Computed values

Compound; Space group; Case; Functional; Remark; Result
Hf3OZn; Cmcm, orthorhombic; -; r2SCAN; -; volume 16 Å³/atom
Al4Sb2SeSn; I-42m, tetragonal; -; SCAN+rVV10; doubtful: it includes the strain energy of another functional's geometry; formation energy -0.2 eV/atom
CoIrNb2Ni8; P-4m2, tetragonal; -1.6% uniaxial strain parallel to [100]; PBEsol; -; volume 12 Å³/atom
BeHg3Te5Zn; Pm, monoclinic; -3% biaxial strain parallel to (001); evGW0@r2SCAN; -; computed band gap 0.7 eV
Rb2NaNF6; Fm-3m; on the lattice of Cs2NaNF6; r2SCAN+D3(BJ); -; electron effective mass 1.65 m_e
Ni2AgSn; Ama2; at 6 GPa; r2SCAN+rVV10; -; density of states within about 0.2 eV of the Fermi level 0.584 states/eV per atom
BaMgZn2; R3m; +2% uniaxial strain along [0001]; PET-OMat-S (machine-learned potential); -; volume 28 Å³/atom
B3V2Zr2; C2/m, monoclinic; (010) in-plane biaxial strain of +2%, no out-of-plane cell relaxation; AM05; -; density of states within about 0.2 eV of the Fermi level 0.721 states/eV per atom
fergusonite lutetium orthoniobate; -; -1% uniaxial strain parallel to [010]; r2SCAN; -; volume 12 Å³/atom
Cu2TaTi4W2; C2/m, monoclinic; -; HSE06; -; computed band gap 0.0 eV
CoNiPtSi3; Pmm2, orthorhombic; -1% biaxial strain parallel to (100); r2SCAN; -; "lattice constant a 3.788 Å; lattice constant b 3.758 Å; lattice constant c 5.671 Å; density 8.166 g/cm³; mean distance to the nearest neighbour 2.321 Å; shortest distance from Ni to its first shell of neighbours 2.270 Å"
Ho4Fe5Si3; P4mm; -; PBE; -; "lattice constant a 4.009 Å; lattice constant c 13.10 Å"
Hf4WN4; I4/m; -; LDA; -; density of states within about 0.2 eV of the Fermi level 0.188 states/eV per atom
Co3Fe2Sn; P-3m1, trigonal; -; MACE-MPA-0 (machine-learned potential); -; volume 13 Å³/atom
Nb3Pt4; I4/mmm, tetragonal; -; PET-OMAD-S (machine-learned potential); -; "shear modulus (Hill average) 59.35 GPa; Young's modulus (Hill average) 163.7 GPa; elastic constant C11 268.9 GPa; elastic constant C12 256.5 GPa; elastic constant C13 147.2 GPa; elastic constant C33 386.8 GPa"
C4H16Cl6N2Pt; Immm, orthorhombic; -0.8% uniaxial strain parallel to [100]; r2SCAN+D3(BJ); doubtful; hole mass (harmonic mean over directions) 4.720 m_e